Computed values

r2SCAN meta-GGA gives SrPbTeO6 (P312) an elastic constant C13 of 50.82 GPa, an elastic constant C33 of 92.84 GPa, an elastic constant C44 of 39.26 GPa, a Poisson's ratio (Hill average) of 0.302, a longitudinal speed of sound in a polycrystal of 4.824 km/s and a transverse speed of sound in a polycrystal of 2.567 km/s.
DFT-LDA predicts that ZnGeSe (P3m1) has an elastic constant C13 of 55.48 GPa, an elastic constant C33 of 118.3 GPa, an elastic constant C44 of 50.20 GPa, a Poisson's ratio (Hill average) of 0.279, a longitudinal speed of sound in a polycrystal of 4.316 km/s and a transverse speed of sound in a polycrystal of 2.391 km/s.
DFT (PBEsol) predicts that RbNa2Cu3P2 (R-3m) has an elastic constant C13 of 24.56 GPa, an elastic constant C33 of 48.17 GPa, an elastic constant C44 of 31.05 GPa, a Poisson's ratio (Hill average) of 0.239, a longitudinal speed of sound in a polycrystal of 4.047 km/s and a transverse speed of sound in a polycrystal of 2.371 km/s.
r2SCAN meta-GGA predicts that Ta2Ir (I4/mmm) has an elastic constant C13 of 202.5 GPa, an elastic constant C33 of 398.8 GPa, an elastic constant C44 of 66.16 GPa, a Poisson's ratio (Hill average) of 0.414, a longitudinal speed of sound in a polycrystal of 4.175 km/s and a transverse speed of sound in a polycrystal of 1.598 km/s.
r2SCAN meta-GGA predicts that MnPd3Ni12 (P4/mmm) has an elastic constant C13 of 158.5 GPa, an elastic constant C33 of 276.1 GPa, an elastic constant C44 of 119.6 GPa, a largest spin moment on one atom of 3.660 μB, a Poisson's ratio (Hill average) of 0.303 and a longitudinal speed of sound in a polycrystal of 5.768 km/s.
HSE12 predicts that PtZn3 (I4/mmm) has an elastic constant C13 of 95.37 GPa, an elastic constant C33 of 216.6 GPa, an elastic constant C44 of 82.53 GPa and a Poisson's ratio (Hill average) of 0.316.
HSE12s gives TiCoAgAl (I-4m2) (remark: doubtful: it relaxed to a cell whose proportions differ from the given one's by over 8%) an elastic constant C13 of 108.0 GPa, an elastic constant C33 of 139.1 GPa, an elastic constant C44 of 46.87 GPa, a Poisson's ratio (Hill average) of 0.369, a longitudinal speed of sound in a polycrystal of 4.737 km/s and a transverse speed of sound in a polycrystal of 2.159 km/s.
r2SCAN meta-GGA predicts that YCo2P2 (I4/mmm) has an elastic constant C13 of 95.87 GPa, an elastic constant C33 of 241.3 GPa, an elastic constant C44 of 126.4 GPa, a largest spin moment on one atom of 0.855 μB, an orbital moment of the most magnetic element of 0.029 μB and a Poisson's ratio (Hill average) of 0.210.